Computed values

AuAgZn2In2 in P3m1 / DFT (r2SCAN) / density of states within about 0.2 eV of the Fermi level 0.322 states/eV per atom
LaCoSn6 in P4/mmm, at 1 GPa / DFT (r2SCAN) / density of states within about 0.2 eV of the Fermi level 0.781 states/eV per atom
AgZnIn2 in R-3m, No. 166, -2.4% isotropic strain within the (0001) plane / hybrid DFT (HSE06) (remark: doubtful: the k-mesh, or the interpolation on it, may be too coarse) / density of states within about 0.2 eV of the Fermi level 0.235 states/eV per atom / mean Fermi velocity 10.49 10⁵ m/s
Y4Ni2ZnGa in R-3m, No. 166 / hybrid DFT (HSE06) / density of states within about 0.2 eV of the Fermi level 0.553 states/eV per atom